Calculated properties

formula; space group; case; functional; remark; result
fluorinated HfO₂(1̄11) (monoclinic, rearranged, with F) + 4.6 adsorbed HF per nm²; -; reaction HF(g) → HF(surface, split or whole), surface unit cell of 1.31 nm²; rev-vdW-DF2//r2SCAN+rVV10; "not checked against measurements; a rebuilt layer, which a real surface needn't reach"; "avg. reaction energy, zero to current coverage -1.14 eV; incremental reaction energy, averaged from 3.1 per nm² up to this coverage -0.97 eV"
α-SnO; P4/nmm; F on O's site next to In on Sn's site, charge 0; r2SCAN meta-GGA; -; "Bader atomic charge at a single O site (distance to defect centre: 2.2 Å) -1.30 e; Bader atomic charge at a single O site (distance to defect centre: 2.3 Å) -1.31 e; Bader atomic charge at a single O site (distance to defect centre: 2.9 Å) -1.31 e; mean QTAIM charge q(Sn) of 2 atoms 2.9 Å from the centre of the defect 1.33 e; Bader atomic charge at a single Sn site (distance to defect centre: 3.0 Å) 1.33 e; mean QTAIM charge q(O) of 2 atoms 3.5 Å from the centre of the defect -1.31 e"
Sb in place of one Ti atom 0.2 Å below the Si/Ti-terminated Ti5Si3(0001) surface; -; -; rev-vdW-DF2; not fully relaxed; "height of the antimony atom over the uppermost atoms of the pristine surface -0.03 Å; displacement Δr of Sb from its nominal lattice site 0.28 Å; Sb–Si nearest-neighbour distance 2.82 Å; Sb–Ti nearest-neighbour distance 2.85 Å; Bader net atomic charge Q(Sb) -0.53 e; maximum displacement of the host atoms 0.39 Å"
fully H-terminated diamond (111), i.e. one H atop each top-layer C; -; ordered monolayer of the alkene C6H12 (C-H* + R-CH=CH2 → C-CH2CH2R*, R = butyl), 3.65 × 10¹⁴ molecules/cm², 1 per cell; BEEF-vdW on rev-vdW-DF2 geometries; "this kind of calculation missed its lab check; such changes were mostly too negative"; coating-induced vacuum level shift without band bending -0.29 eV
Si0.5Ge0.5(100), with OH on each dimer's Si and H on its Ge, on alternate sides of the row; -; "band of the bend of OH bonded to Si (mixed with the Si-O stretch of OH bonded to Si; motion of the slab's own bonds; one mode per cell), 1.2 nm² cell"; GGA-PBEsol; "not checked against measurements; one random arrangement of the alloy"; out-of-plane IR intensity per cell 1.7 km/mol
rhombohedral perovskite lanthanum aluminium oxide; -; Ca–N complex (CaLa–NO), lowest formation energy configuration for each q; DD-r2SCAN; "rough, as the host's stress is far from linear; the supercell may bias an open shell's anisotropy; depends on the cell's size; not checked against measurements"; "formation energy shift per percent of tensile biaxial (001) strain, q = +3, at EF = EV -108 meV/%; dE_f/dε for uniaxial stress ∥ [100] (ε > 0 in tension, q = +3, EF = E_VBM, min. over orientations) -68 meV/%; maximum strain derivative of the defect formation energy over orientations, uniaxial tension along [100], charge state +3, Fermi level at the VBM 19 meV/%"
added Ni atom in a-Zr₂Al₂O₇; -; εF = Eg/2, referenced to the VBM; r2SCAN+rVV10 on r2SCAN geometries; "not checked against measurements; a learned potential made the glass"; charge state with the lowest formation energy 2 e
shorted MIM structure with TiN(001) plates and a (001)-oriented P4mm PbZr₀.₅Ti₀.₅O₃ insulator; -; 16 cation planes thick, ending in (Zr,Ti)O2 below and PbO above, ordered alloy, rock-salt TiN strained to fit the film, abrupt single-domain model, polarized away from the top interface; r2SCAN+rVV10; "not checked against measurements; the electrode is strained by up to 5.5%; carriers spilled into the film in r2SCAN+rVV10, so barriers and fields reflect a pinned band edge, not the interface"; bulk-normalized out-of-plane polarization at the film's midplane 96 %
β-Si₃N₄(0001) surface with 6.0 NH₂ and 6.0 NH groups per nm²; -; "surface N atom (bonded to H and Si, and to Si of the adsorbate; donating an H bond to N; level with the adsorbate-free surface's top heavy atom) beside the adsorbed product of the step N-H* + SiI4 → N-SiI3* + HI, surface coverage 0.67 nm⁻²"; r2SCAN on r2SCAN+rVV10 geometries; the product may have lower forms; "Bader effective charge of nitrogen in the ground state -2.04 e; Bader charge on core-ionised N, counting the hole's positive charge -1.61 e"
Pd(111) with 3.8 Cl/nm² on the terrace; -; etch step *PdCl + *Cl → PdCl2(g) (the Pd is an adatom, and takes Cl from the terrace), surface unit cell of 1.05 nm²; rev-vdW-DF2//r2SCAN+rVV10; "not checked against measurements; its electronic state is in doubt; the open-shell product is less sure; the saddle may be that of another motion"; overall activation barrier including product desorption (maximum energy increase from any state to a subsequent one) 3.52 eV
wurtzite aluminium nitride; -; Hf–vacancy complex (HfAl–VN), spin-polarized, total moment 1 μB at charge state -1 and 0 μB at charge state -2; HISS + one-dimensional multiphonon theory with HSE06 coupling; "other routes probably dominate; such values missed their lab check badly, and real capture can be far faster"; σn(T = 300 K) for direct multiphonon capture of an electron at a defect of charge -1 7.2e-22 cm²
rhenium at the Σ5 (210)[001] symmetric tilt grain boundary in bcc tungsten; -; area per solute atom of 0.90 nm²; r2SCAN meta-GGA; not checked against measurements; FS segregation energy with the solute in its most stable site on either fracture surface, substitutional site in bulk W as zero (negative = bound) -0.49 eV
model 2 of the SiO₂/Si(001) interface; -; "Si atom (bonded to 2 O at 1.61 to 1.62 Å, 1 Cl at 2.04 Å and 1 Si at 2.36 Å; bonded to the added Cl; 0.8 Å into the Si from the interface) at a regular Si-Si bond with added Cl (charge 0; spin moment 1 μB; 1.0 Å into the Si from the interface) in a stack"; PBEsol ΔSCF on HSE06 geometries; "atoms' shifts narrowly missed their lab check; one small model of the interface; the named bond stays whole, and another breaks; the frozen core made Si's shifts 12% too large in test molecules"; "Si 2p core-level shift in the initial-state approximation, with respect to the same atom in the absence of the defect 0.29 eV; Si 2p ΔBE, final-state part (with defect minus without, same atom) 0.36 eV"
B3 aluminium arsenide; -; Ti on the Al site (TiAl), spin-polarized, total moment 1 μB at charge state 0 and 2 μB at charge state -1; HSE06 hybrid DFT; -; "ΔQ in the one-dimensional configuration coordinate diagram (0/-1) 1.21 amu^½ Å; peak atomic displacement for the 0/-1 charge-state pair 0.05 Å"
amorphous In-Ga-Zn-O (In:Ga:Zn = 1:2:1); -; Zn atom (bonded to 4 O at 1.92 to 2.21 Å), quenched sample no. 8, free of defects; r2SCAN with semicore states; "such values missed their lab check; a learned potential made the glass"; C_Q(⁶⁷Zn) 33.9 MHz
bare Ni(111); -; ordered monolayer of the carboxylic acid C7HF5O2 (R-COOH → RCOO* + ½ H2, R = pentafluorophenyl), 3.85 molecules per nm², 2 per cell; BEEF-vdW on rev-vdW-DF2 geometries; "this kind of calculation missed its lab check; such changes were mostly too negative"; change in work function after coating (Δφ) 0.29 eV
OH adsorbed on the Ir(211) surface with 1.6 preadsorbed acetylacetonate ligands per nm²; -; 1.82 nm² cell, acac: acetylacetonate; rev-vdW-DF2; "the layer has a lower arrangement that the search missed; the search may have missed a lower arrangement of the layer"; "net adsorbate charge (Bader partitioning of the electron density) -0.42 e; change in work function due to adsorption -0.02 eV; highest-frequency harmonic mode of the adsorbate 3581 cm-1"
low quartz (silicon(IV) oxide); -; Al–Mg complex (AlSi–MgSi), lowest formation energy configuration for each q; r2SCAN meta-GGA; "the pair may not be bound; the supercell may bias an open shell's anisotropy; not checked against measurements"; "algebraically smallest eigenvalue of Pij, the elastic dipole tensor, in the -2 charge state with EF at the valence-band edge (positive if the crystal expands) 1.5 eV; P2 (principal elastic dipole components ordered P1 ≤ P2 ≤ P3, positive = expansive), q = -2, EF = E_VBM 4.5 eV; maximum eigenvalue of the elastic dipole tensor Pij for q = -2 and EF = E_VBM (positive = expansive) 9.5 eV"
one N₂ molecule on a suspended 1H-MoS₂ monolayer with a MoS₆ vacancy (one Mo plus its six S neighbours); -; at the equilibrium physisorption geometry; HSE06-D3(BJ) on r2SCAN+rVV10 geometries; the molecule can also react with the sheet; "net magnetic moment 6 μB; m_opp,max within the PAW sphere 0.25 μB; maximum atomic magnetic moment, absolute value integrated over the PAW sphere 1.13 μB; calculated Γ-point energy gap Eg in a supercell with 74 sheet atoms 0.69 eV"
bixbyite diindium trioxide; Ia3̄; Au on the In site (AuIn), on In bonded to 6 O at 2.19 Å on average, magnetization 1 μB per cell at charge +1 and 0 μB per cell at charge 0, not the lowest-energy form at charge +1; DD-r2SCAN; "one charge is never the lowest (negative U); such values missed their lab check"; emission linewidth at 0 K for electron capture by the +1 charge state 0.51 eV
non-crystalline In-Ga oxide of metal composition In:Ga = 1:5; -; "O atom (bonded to 3 Ga; 3.72 Å from the defect) at an O vacancy holding one H (charge +1; as H on metal; the missing O was bonded to 3 Ga; nearest metals Ga at 1.9 Å, Ga at 2.1 Å, Ga at 2.4 Å, Ga at 3.4 Å and Ga at 3.6 Å)"; r2SCAN meta-GGA; "such values missed their lab check; a learned potential made the glass; includes a lasting rearrangement of the glass"; "C_Q(¹⁷O) 7.06 MHz; ηQ 0.49"
InGaZnO₄ (R3m) containing 1.4×10²¹ cm⁻³ of Se_Ga defects (11.1% of Ga sites); -; crystal with separate Ga and Zn layers, neutral dopants in a periodic supercell, undoped r2SCAN lattice parameters, Cs site symmetry, without SOC; TASK on r2SCAN geometries; "not checked against measurements; another form is close in energy, and other methods may prefer it"; "mean energy of the majority-spin Se p level in the conduction band (above the valence band edge) 4.87 eV; bottom of the majority-spin Se p level in the conduction band (above the valence band edge) 4.71 eV; top of the majority-spin Se p level in the conduction band (above the valence band edge) 5.10 eV; filling of the majority-spin Se p level in the conduction band 0.0 %; share on Se of the majority-spin Se p level in the conduction band 39 %"
AlN (wurtzite), Zn content 16.7% and Si content 16.7% of cation sites; -; (0001) film, +2% biaxial strain, Al₃₂Zn₈Si₈N₄₈ SQS cell, homogeneous polarization switching via the h-BN-like structure; DFT-LDA; "the same calculation in r2SCAN+rVV10 missed its lab check; real films switch at far lower fields"; "Ec (intrinsic, max. path slope, forward) 32.8 MV/cm; intrinsic coercive field from max. dE/dP along the path, backward switching 32.7 MV/cm"
non-crystalline In-Ga oxide of metal composition In:Ga = 2:1; -; O atom (bonded to 2 In and 1 Ga at 1.79 to 2.43 Å), quenched sample no. 3, free of defects; LAK on r2SCAN geometries; "such values missed their lab check; a learned potential made the glass"; C_Q(¹⁷O) 5.19 MHz
non-crystalline In-Ga oxide of metal composition In:Ga = 1:2; -; "O atom (neighbours Ga at 1.80 Å (which has 4 O), In at 2.07 Å (4 O), Ga at 2.21 Å (4 O); 2.54 Å from the defect) at an O vacancy holding two H (charge 0; as two H on metals; the missing O was bonded to 2 In and 1 Ga; nearest metals Ga at 1.9 Å, Ga at 2.7 Å, In at 2.9 Å, Ga at 3.2 Å and In at 3.3 Å)"; HSE06 ΔSCF on r2SCAN geometries; "not checked against measurements; a learned potential made the glass"; O 1s core-level binding energy shift relative to the O average in the defect-free film -0.99 eV
bare rutile TiO2(110); -; "C atom (in C5H7O2; bonded to H and 2 C) of reacted acetylacetone (enol) (split into C5H7O2 (on Ti) and H (on O)), coverage 0.87 per nm²"; r2SCAN+rVV10; other products may be lower; "d(C–H) 1.08 Å; bonded C–C distance 1.40 Å; vertical position with respect to the top non-H surface atom prior to adsorption 2.2 Å"
amorphous In-Ga-Zn-O (In:Ga:Zn = 5:1:6); -; O atom (bonded to 2 In and 1 Zn at 1.93 to 2.13 Å), quenched sample no. 5, free of defects; LAK on r2SCAN geometries; "such values missed their lab check; a learned potential made the glass"; C_Q(¹⁷O) 2.62 MHz
gas-phase reaction Hf(CF3)(OMe)3 → Hf(OMe)3 + CF3; -; -; a collision-limit estimate on CCSD(T)//PBE0-D3(BJ); not checked against measurements; "upper-bound log10 k(p→∞) at 200 °C, with k in s⁻¹ -17.1; upper-bound log10 k(p→∞) at 300 °C, with k in s⁻¹ -10.6; upper-bound log10 k(p→∞) at 400 °C, with k in s⁻¹ -6.1"
non-crystalline In-Zn oxide of metal composition In:Zn = 1:3; -; "Zn atom (neighbours O at 1.93, 1.96 and 1.96 Å; H at 1.84 Å; nearest metal In at 3.09 Å; 1.84 Å from the defect) at an O vacancy holding one H (charge +1; as H on metal; the missing O was bonded to 1 In and 3 Zn; nearest metals In at 1.8 Å, Zn at 2.1 Å, Zn at 2.2 Å, Zn at 2.2 Å and In at 3.3 Å)"; HSE06 ΔSCF on r2SCAN geometries; "not checked against measurements; a learned potential made the glass; without the cell's charged background, about 0.2 eV higher per unit of positive charge"; Zn 2p core-level binding energy shift relative to the Zn average in the defect-free film 0.22 eV
aqueous-phase reaction Si(OH)₃-Si(OH)₃ + HF₂⁻ (Si–Si cleavage, Si cluster model); -; 1 M etchant, 3 more waters treated explicitly, associative channel; ωB97M-V/C-PCM//B3LYP-D4; this method missed its lab check; "Gibbs energy of activation at 25 °C taken as the largest increase from the reactants or any preceding minimum 63.2 kJ mol⁻¹; log10 of the Eyring rate constant per bond (s⁻¹) at 25 °C and 1 M etchant 1.7"
bare Mo(110); -; "band of the rock of CH3 bonded to N (the 3rd highest in wavenumber of 4 such; one mode per cell) at the reacting site before the step NMe2* + H* → HNMe2 (earlier: HNMe2 dissociates at a bond to H), 1.1 nm² cell"; rev-vdW-DF2; not checked against measurements; out-of-plane IR intensity per cell 0.0 km/mol
clean GaN(101̄0); -; ordered monolayer of the sulfonic acid C6H6O3S (R-SO3H → RSO3* + H*, R = phenyl, H* on a surface anion), 4.06 × 10¹⁴ molecules/cm², 2 per cell; r2SCAN+rVV10 on rev-vdW-DF2 geometries; "this kind of calculation missed its lab check; such changes were mostly too negative"; coating-induced vacuum level shift without band bending -1.16 eV